Computed values

interstitial N in a stack of amorphous HfO2 between TiN(001) electrodes with 5.2 extra O per nm², 1.2 Å from the outermost atomic plane of the electrode at interface 1, 8.6×10¹³ cm⁻² | HSE06 hybrid DFT (remark: one site in one model; includes another atom's leaving its site; includes a wider rearrangement of the stack; not checked against measurements) | formation energy at the electrode's Fermi level (against N2 molecules) 1.41 eV